When an O atom (bonded to 1 In and 2 Ga; 2.93 Å from the defect) at an O vacancy holding one H (charge -1; as H on metal; the missing O was bonded to 2 In and 1 Zn; nearest metals In at 2.1 Å, In at 2.1 Å, Zn at 2.2 Å, Zn at 2.7 Å and Zn at 3.6 Å) in low-density amorphous InGaZnO4 (4.75 g/cm³) is calculated with HSE06 on r2SCAN geometries (remark: such values missed their lab check; a learned potential made the glass; metals trap two of the electrons, and in HSE06 such forms are almost never as stable as charge +1), the ¹⁷O quadrupole coupling C_Q (eQV_zz/h) is 5.24 MHz.